DFT results

| Formula | Space group | System | Functional | Remark | Result |
|---|---|---|---|---|---|
| amorphous SiO2 capped with amorphous Al2O3 | - | O atom (bonded to 1 H at 0.99 Å and 2 Al at 1.82 to 1.83 Å; bonded to the added H; 4.6 Å into the amorphous Al2O3 from the interface) at an O vacancy with added 2 H (charge +2; 3.0 Å into the amorphous Al2O3 from the interface) in a stack | PBEsol ΔSCF on HSE06 geometries | atoms' shifts narrowly missed their lab check; one small model of the interface | O 1s BE shift (reference: mean peak position inside the amorphous Al2O3, defect absent) 3.18 eV; initial-state part of ΔEB(O 1s) w.r.t. the mean EB of interior sites in amorphous Al2O3 with the defect absent 2.78 eV; total minus initial-state O 1s BE shift, both measured from the mean line inside the amorphous Al2O3 with the defect absent 0.40 eV |
| amorphous Al2O3 sandwiched between TaN(001) electrodes with 4.8 additional O atoms/nm² | - | added O atom (bonded to 1 Ta at 1.77 Å and 1 Al at 1.91 Å with an angle of 168°; 2.0 Å into the amorphous Al2O3 from the electrode's outer plane) at interstitial O (2.0 Å into the amorphous Al2O3 from the electrode's outer plane) in a stack | LAK ΔSCF on r2SCAN geometries | atoms' shifts narrowly missed their lab check; one small model of the interface; the stack has a lower, rebuilt form; includes a wider rearrangement of the stack; atoms move off their sites; the shift's zero is unsure by a few tenths of an eV | ΔEB(O 1s) relative to the mean EB 3 to 5.5 Å from the metal in amorphous Al2O3 without the defect -1.66 eV |
| In-Ga-O in the amorphous phase (In:Ga at. ratio 1:1) | - | hydroxyl's O at interstitial H (charge -1; with two electrons trapped on metals) | LAK ΔSCF on r2SCAN geometries | a learned potential made the glass; without the cell's charged background, about 0.2 eV higher per unit of positive charge; some sites may ionize in a larger cell; some sites aren't minima in HSE06; most sites include a lasting rearrangement of the glass; most sites are probably less stable than at charge +1 | ΔBE(O 1s) vs. the defect-free film's O mean, avg. of the 7 sites bonded to 1 In + 1 Ga 1.00 eV |
| baddeleyite-type HfO2 | - | substitutional cadmium on the hafnium site, charge 0, atom: O with 1 O at 1.49 Å and 3 Hf at 2.21 to 2.27 Å, 4.5 Å from the defect | r2SCAN ΔSCF | such values missed their lab check; less sure, as charge may have moved towards the hole | ΔEB(O 1s) relative to the same site in the perfect lattice 2.99 eV; O 1s core-level binding energy shift relative to the average over O sites in the perfect crystal 2.74 eV; final-state relaxation contribution to the O 1s BE shift from the perfect-lattice value at the same site -0.04 eV |
| non-crystalline In–Ga–Zn oxide with [In]:[Ga]:[Zn] = 1:2:1 | - | O atom (neighbours Ga at 1.82 Å (which has 4 O), Ga at 1.86 Å (4 O), In at 2.42 Å (5 O); 2.65 Å from the defect) at an O vacancy holding one H (charge -1; as H on metal; the missing O was bonded to 2 In, 1 Ga and 1 Zn; nearest metals Zn at 1.9 Å, In at 2.3 Å, In at 2.3 Å, Ga at 2.5 Å and In at 3.4 Å) | HSE06 ΔSCF on r2SCAN geometries | not checked against measurements; a learned potential made the glass; it may ionize in a larger cell; metals trap two of the electrons, and in HSE06 such forms are almost never as stable as charge +1; without the cell's charged background, about 0.2 eV higher per unit of positive charge | O 1s chemical shift in binding energy, referenced to the average of all O sites in the defect-free film -0.43 eV |
| monoclinic HfO2(001) on amorphous SiO2 | - | O atom (bonded to 1 Si at 1.57 Å and 1 Hf at 1.96 Å with an angle of 158°; 4.3 Å from the defect's centre; 0.8 Å into the amorphous SiO2 from the interface) at interstitial H (charge -1; 0.5 Å into the amorphous SiO2 from the interface) in a stack | HSE06 ΔSCF | atoms' shifts narrowly missed their lab check; one small model of the interface | O 1s core-level shift relative to the same atom in the defect-free structure -0.26 eV |
| Ga-Zn-O in the amorphous phase (Ga:Zn at. ratio 5:1) | - | O atom (neighbours Ga at 1.80 Å (which has 4 O), Ga at 1.82 Å (5 O), Zn at 2.09 Å (5 O); 3.04 Å from the defect) at an O vacancy (charge +2; the missing O was bonded to 3 Ga; nearest metals Ga at 2.6 Å, Ga at 2.7 Å, Ga at 2.8 Å, Ga at 3.0 Å and Ga at 3.4 Å) | r2SCAN ΔSCF | not checked against measurements; a learned potential made the glass; without the cell's charged background, about 0.2 eV higher per unit of positive charge | O 1s chemical shift in binding energy, referenced to the average of all O sites in the defect-free film -0.53 eV |
| non-crystalline In–Ga–Zn oxide with [In]:[Ga]:[Zn] = 1:1:2 | - | O atom (of a hydroxyl; neighbours Ga at 1.87 Å (which has 4 O), Zn at 1.94 Å (4 O); H at 1.002 Å; 1.0 Å from the defect) at interstitial H (charge -1; as a hydroxyl; nearest metals Ga at 2.3 Å, Zn at 2.4 Å, In at 3.0 Å, Ga at 3.1 Å and In at 3.1 Å) | HSE06 ΔSCF on r2SCAN geometries | a learned potential made the glass; it may ionize in a larger cell; metals trap two of the electrons, and in HSE06 such forms are almost never as stable as charge +1; without the cell's charged background, about 0.2 eV higher per unit of positive charge | O 1s chemical shift in binding energy, referenced to the average of all O sites in the defect-free film 1.12 eV |
| bixbyite In2O3 | Ia-3 | C on O's site next to Ti on In's site, charge +1, on the In site with 6 O at 2.13 to 2.23 Å, atom: O with 1 C at 1.53 Å, 1 Ti at 2.03 Å and 2 In at 2.40 to 2.42 Å, 1.5 Å from the defect | PBEsol ΔSCF on r2SCAN geometries | such values missed their lab check | O 1s core-level binding energy shift from the defect-free crystal 1.51 eV |
| HfO2/SiO2 on Si(001) | - | O atom (bonded to 4 Hf at 2.09 to 2.51 Å; 4.2 Å from the defect's centre; 3.6 Å into the amorphous HfO2 from the SiO2/HfO2 interface nearest the channel's upper face) at an O vacancy (charge +2; 4.5 Å into the amorphous HfO2 from the SiO2/HfO2 interface nearest the channel's upper face) in a stack | HSE06 ΔSCF | atoms' shifts narrowly missed their lab check; one small model of the interface; includes a wider rearrangement of the stack; a final state kept from drawing electrons into an empty level | O 1s core-level shift relative to the same atom in the defect-free structure 0.79 eV |
| clean h-La2O3(0001) surface | - | O atom (bonded to H and C, and to La of the surface; donating an H bond to O) of intact adsorbed iPrOH, adsorbate coverage of 0.83 per nm² | HSE06 ΔSCF on r2SCAN+rVV10 geometries | its lab check passed, but had no case like this; the substrate's O line converged slowly; a little less sure, as it converged slowly | O 1s BE shift from the substrate signal 3.62 eV |
| amorphous InGaZnO4 | - | O atom (of a hydroxyl; neighbours Ga at 1.88 Å (which has 4 O), In at 2.23 Å (6 O); H at 0.992 Å; 0.99 Å from the defect) at interstitial H (charge +1; as a hydroxyl; nearest metals Ga at 2.5 Å, Ga at 2.5 Å, In at 2.8 Å, In at 2.8 Å and Ga at 3.2 Å) | r2SCAN ΔSCF | a learned potential made the glass; includes a lasting rearrangement of the glass; without the cell's charged background, about 0.2 eV higher per unit of positive charge | O 1s chemical shift in binding energy, referenced to the average of all O sites in the defect-free film 0.71 eV |